Crystal & Symmetry & Method & Shear modulus [GPa] & Young's modulus [GPa] & Poisson ratio & Density [g/cm³] & Hydrostatic bulk modulus [GPa] & Universal anisotropy index \\
\hline
CuGeNiRu & F-43m & r²SCAN & 69.4 & 188 & 0.36 & 10 & 219 & 1.1 \\